When Sr2AuSn in P4/mmm is calculated with DFT (r2SCAN), the ε2 at 3 eV excluding the intraband (Drude) term is 6.9 and the ε2 at 5 eV excluding the intraband (Drude) term is 3.6.

We ran DFT (r2SCAN) on SrScOsO6 in P312 and found that its local magnetic moment on Os is 0.43 Bohr magnetons.

When Hf4GaC2Te in P-6m2 is calculated with DFT (r2SCAN), the principal component of the electric field gradient at the tellurium site is 16.1 ×10²¹ V/m² and the (Vxx − Vyy)/Vzz at the Te site is 0.00.

When LiPuF4 in I4_1/a is calculated with r2SCAN+U, the ΔHf is -3.83 eV atom⁻¹.

When Ag4Zn in Immm is calculated with DFT (r2SCAN), the ε2 at 0.5 eV excluding the intraband (Drude) term is 10, the ε2 at 0.75 eV excluding the intraband (Drude) term is 5.5, the ε2 at 1 eV excluding the intraband (Drude) term is 9.6, the ε2 at 1.25 eV excluding the intraband (Drude) term is 6.1, the ε2 at 1.5 eV excluding the intraband (Drude) term is 3.9 and the ε2 at 2 eV excluding the intraband (Drude) term is 2.9.

When Ge3SCl4 in Cc is calculated with r2SCAN+rVV10, the atomic volume is 26.4 A^3/atom.

We ran r2SCAN+rVV10 on ordered Mg0.75Hg0.25Br2 in R-3m and found that its in-plane (ab) hole effective mass is 1.4 m0 and its effective mass of holes in the c direction is 2.2 m0.

When RhPd2Bi4 in C2/m is calculated with DFT (r2SCAN), the bandwidth of hyperbolic dispersion is 0.00 eV and the ⟨ε2^inter⟩ (800–2500 nm) is 56.